We ran r2SCAN on titanium ruthenium silicide (Ti2RuSi) (Cmcm) and found that its energy of formation is -0.8 eV/atom.
When copper niobium oxide (CuNbO4) (P21/m) is calculated with r2SCAN, the volume is 12 Å³/atom.
We ran AFQMC on cohesion (against r2SCAN) on MgGe(BO3)2 (R-3) and found that its correction by AFQMC to the cohesive energy is -0.02 eV per atom.
We ran r2SCAN+rVV10 on lanthanum magnesium indium arsenide (LaMg3InAs4) (P2/m) and found that its energy of formation is -0.9 eV/atom.
We ran r2SCAN+rVV10 on cobalt gallium oxide (CoGa3O6) (P-6m2) and found that its energy of formation is -1.8 eV/atom.
We ran r2SCAN on scandium silicide (Sc5Si2) (C2/m) and found that its net moment is 0.0 μB/atom.
We ran r2SCAN+rVV10 on bismuth iridium oxide (Bi2IrO7) (Cmmm) and found that its density is 8.24 g/cm³, its energy above competing phases is 184 meV/atom, its cohesive energy is 4.10 eV/atom and its states at Fermi level is 0.25 per eV per atom.
We ran HSE06 on CsMn2TlSb2 (P4mm) and found that its calculated band gap is 0.5 eV.
When calcium titanium rhenium oxide (Ca2TiReO6) (P21/c) is calculated with HSE06, the calculated band gap is 1.4 eV.
We ran r2SCAN on Li4OF2 (R-3m) and found that its density is 2.18 g/cm³, its energy above competing phases is 50 meV/atom and its cohesive energy is 4.17 eV/atom.
When titanium tin oxide (TiSnO2) (P21) (spin polarisation off) is calculated with r2SCAN+U+rVV10, the energy of formation is -2.3 eV/atom.
We ran r2SCAN on the (10-10) surface of β-Nb2C (P-31m) and found that its work function is 3.3 eV.